Calculated properties

RPBE predicts that orthorhombic NbTaP2 (space group No. 25) (Pmm2 configuration, 12% heteroatomic pairs) (remark: doubtful: it includes the strain energy of another functional's geometry) has a relative energy taking the Pmm2 atomic ordering with 25% unlike-species pairs as zero of 0.416 meV per atom.